Computed values

1. Ca3YNP2 in Immm, No. 71, +1.5% [001] uniaxial strain: r2SCAN meta-GGA CBM effective mass 0.29 m₀
2. AgCd2AlTe4 in I-42m, No. 121: HSE06 hybrid DFT CBM effective mass 0.12 m₀
3. C6H14F2N2O10Sn2 in P-1, at 1 GPa: r²SCAN+rVV10 (remark: doubtful) CBM effective mass 3.00 m₀
4. perovskite TlMnF3, +2% [001] uniaxial strain: DFT (PBEsol) (remark: doubtful) CBM effective mass 0.48 m₀
5. C28H12F4N4O2S2 in P-1, No. 2, under 3 GPa pressure: HSE06+D3(BJ) (remark: doubtful) CBM effective mass 1.28 m₀
6. C2H2N6O4 in P2_1/c, No. 14, under 6 GPa pressure: r²SCAN+rVV10 (remark: doubtful) CBM effective mass 4.55 m₀
7. TaNbI6Br2 in C2, +1.5% uniaxial strain along [010], other dimensions held: rVV10 CBM effective mass 1.27 m₀
8. Zr2PtNiGe2 in R3m: r2SCAN meta-GGA CBM effective mass 1.33 m₀
9. PbGe2SeTe2 in Immm: optB88-vdW (remark: doubtful) CBM effective mass 0.13 m₀
10. Cd3HgZn3S7 in R3m: DFT (PBEsol) CBM effective mass 0.11 m₀
11. KH2PO3Se in Cm, No. 8: DFT (PBEsol) CBM effective mass 0.43 m₀
12. CdAl2O4 in Imma: HSE06 hybrid DFT CBM effective mass 0.32 m₀
13. Sr2Bi2O2S3 in C2/m, No. 12: EV93 CBM effective mass 0.48 m₀
14. h-BN in P6_3/mmc, No. 194, +1.5% [1-100] uniaxial strain: rev-vdW-DF2 CBM effective mass 0.52 m₀
15. C12H8AgN5O3 in C2, No. 5: PBEsol+D3(BJ) CBM effective mass 2.60 m₀
16. Nb2MoO8 in Cmm2, No. 35, +3% isotropic strain within the (001) plane: SCAN (remark: doubtful) CBM effective mass 2.55 m₀